DFT results

spinel germanium nitride by optB86b-vdW => c33 362 GPa, c44 219 GPa, c66 219 GPa
TiBr4 (Pa-3) by revPBE+D3 => formation energy per atom -1.11 eV atom⁻¹ [measured: formation enthalpy -616.7 kJ/mol (298 K)]